crystal & space group & case & method & remark & d(Ba–O) of the most stretched bond at tensile strain ε = 22.5% [angstrom] & d(Ba–O) of the most stretched bond at tensile strain ε = 25% [angstrom] & d(Ba–O) of the most stretched bond at tensile strain ε = 27.5% [angstrom] & d(Ba–O) of the most stretched bond at tensile strain ε = 30% [angstrom] & d(Ba–O) of the most stretched bond at tensile strain ε = 32.5% [angstrom] & d(Ba–O) of the most stretched bond at tensile strain ε = 35% [angstrom] \\
\hline
barium zirconate & #221 & cubic perovskite, [111] uniaxial-stress tensile loading, transverse and shear stresses relaxed & DFT (r2SCAN) & past the first instability in r2SCAN & 3.395 & 3.445 & 3.496 & 3.548 & 3.600 & 3.652 \\